When the reaction [C6H6N]* + AlHMe2 → Me* + [C6H6N]AlHMe* (AlHMe2 = hydridodimethylaluminium) at a full inhibitor layer of aniline (bound by aniline → C6H6N* + ½ H2; 4.5 per nm²), less one molecule per cell, on pristine (100) surface of TiN (1.78 nm² cell, gas at 10 Pa) is calculated with transition-state theory on rev-vdW-DF2//r²SCAN+rVV10 (remark: not checked against measurements; a lower path may exist; from a constrained structure, not a true saddle; in the adsorbed product the ligand only bridges to the surface; its electronic state is in doubt; the product can fall back, so it assumes a further step that takes 1 s; the top may be a constrained point on the way into the layer; the top of the way in, as none of the reaction's own was located; with estimated vibrations), the log10 of the net rate per site in s⁻¹ at 150 °C, ignoring competing reactions is -6.7, the log10 of the net rate per site in s⁻¹ at 250 °C, ignoring competing reactions is -5.5 and the log10 of the net rate per site in s⁻¹ at 350 °C, ignoring competing reactions is -6.2.

We ran HSE06-D3(BJ)//r²SCAN+rVV10 on HfCl4 adsorbed on a full inhibitor layer of aniline (bound by aniline + NH2* → C6H6N* + NH3; 3.8 per nm²), less one molecule per cell, on aminated monoclinic HfO2(001), with 3.8 bridging NH2 and 3.8 bridging OH per nm² (1.06 nm² cell) (remark: not checked against measurements; the slab has a lower form) and found that its molecular adsorption energy (negative if bound) is -2.24 eV.

We ran transition-state theory on r²SCAN+rVV10 on the reaction MoO2(acac)2 → C10H13MoO6* + H* (by C-H scission; MoO2(acac)2 = bis(acetylacetonato)dioxomolybdenum) at a full inhibitor layer of acetic acid (bound by AcOH → C2H3O2* + ½ H2; 7.4 per nm²), less one molecule per cell, on W(110) (clean surface) (1.48 nm² cell, gas at 10 Pa) (remark: not checked against measurements; with estimated vibrations) and found that its log₁₀ of the Arrhenius prefactor for the surface reaction starting from the adsorbed state, in s⁻¹, at 250 °C is 8.8 and its log10 of the forward rate constant from the adsorbed state (s⁻¹) at 250 °C is -3.7.

We ran transition-state theory on r²SCAN+rVV10 on the reaction [C8H17O3P]H* + HfCl4 → [C8H17O3P]HfCl3* + HCl at a full inhibitor layer of octylphosphonic acid (bound by OctPO3H2 + OH* → PC8H18O3* + H2O; 4.1 per nm²), less one molecule per cell, on a-SiO2 slab with 4.1 surface OH per nm² (1.45 nm² cell, gas at 10 Pa) (remark: not checked against measurements; a higher saddle may lie on the way; from a constrained structure, not a true saddle; one patch of a glass that a learned potential made; the products lie above the transition state; the reference layer relaxed to a lower form; the separated products may be too high; the slab has a lower form; with estimated vibrations) and found that its log10 of the net rate per site in s⁻¹ at 150 °C, ignoring competing reactions is 3.2, its log10 of the net rate per site in s⁻¹ at 250 °C, ignoring competing reactions is 2.6 and its log10 of the net rate per site in s⁻¹ at 350 °C, ignoring competing reactions is 2.2.

When the reaction Hf(NMe2)4 → Hf(NMe2)3* + NMe2* (Hf(NMe2)4 = tetrakis(dimethylamido)hafnium) at a full inhibitor layer of (dimethylamino)trimethylsilane (bound by SiMe3(NMe2) → SiC5H14N* + ½ H2; 2.2 per nm²) on Ru(10-10) (clean surface) (0.92 nm² cell, gas at 10 Pa) is calculated with transition-state theory on rev-vdW-DF2//r²SCAN+rVV10 (remark: not checked against measurements; an unconfirmed saddle; crowded by its periodic images; its electronic state is in doubt; r2SCAN+rVV10's magnetism here may be an artefact; the inhibitors move aside, over an unknown barrier; the product can fall back, so it assumes a further step that takes 1 s; with estimated vibrations), the log10 of the net rate per site in s⁻¹ at 150 °C, ignoring competing reactions is -31.4, the log10 of the net rate per site in s⁻¹ at 250 °C, ignoring competing reactions is -29.2 and the log10 of the net rate per site in s⁻¹ at 350 °C, ignoring competing reactions is -27.7.

We ran transition-state theory on optB88-vdW//r²SCAN+rVV10 on the reaction Ru(EtCp)2 → C14H17Ru* + H* (by C-H scission; Ru(EtCp)2 = bis(ethylcyclopentadienyl)ruthenium) at a full inhibitor layer of (dimethylamino)trimethylsilane (bound by SiMe3(NMe2) → SiC5H14N* + ½ H2; 2.0 per nm²), less one molecule per cell, on Cu(100) (clean surface) (1.01 nm² cell, gas at 10 Pa) (remark: not checked against measurements; with estimated vibrations) and found that its log10 of the back-reaction rate constant in s⁻¹ at 250 °C is 6.8 and its log10 of the reaction probability per surface collision at 250 °C is -4.5.

We ran transition-state theory on HSE06-D3(BJ)//r²SCAN+rVV10 on H2 adsorbed on amorphous Si3N4 with 4.3 NH2 and 4.3 NH per nm², carrying the product of Ru(PhEt)(Et-chd) → Ru(PhEt)* + Et-chd (1.16 nm² cell) (remark: not checked against measurements; includes a rearrangement of the surface; one patch of a glass that a learned potential made; the precursor's own reaction is doubtful; the reference surface relaxed to a lower form; the slab has a lower form) and found that its Arrhenius activation energy of molecular desorption at 250 °C is 0.11 eV, its lg(k_des/s⁻¹), molecular desorption, T = 150 °C is 11.1, its lg(k_des/s⁻¹), molecular desorption, T = 250 °C is 11.4, its lg(k_des/s⁻¹), molecular desorption, T = 350 °C is 11.5 and its lg(k_des/s⁻¹), molecular desorption, T = 450 °C is 11.6.

We ran rev-vdW-DF2//r²SCAN+rVV10 on the reaction Ru(dmpd)* + H2 → RuH* + Hdmpd on amorphous WO3 with 4.1 OH per nm² (a model of tungsten's native oxide), carrying the product of O-H* + Ru(dmpd)2 → O-Ru(dmpd)* + Hdmpd (1.46 nm² cell) (remark: not checked against measurements; a structure isn't fully relaxed; one patch of a glass that a learned potential made; the precursor's own reaction is doubtful) and found that its ΔE, separated reactants → separated products is 3.38 eV and its reaction energy for desorption of the gaseous product is 3.68 eV.